DFT results

* bixbyite In2O3 (Ia-3), N on O's site next to N on O's site, charge +1, spin 1/2, about C2 symmetry, nucleus: In with 5 O at 2.11 to 2.24 Å and 1 N at 2.30 Å, 2.3 Å from the atom with the most spin, mean of 2 alike: DD-PBE0 on HSE06 geometries quadrupole coupling eQVzz/h of ¹¹⁵In -114 MHz, net spin on the atom (in its Voronoi cell) 0.002 electrons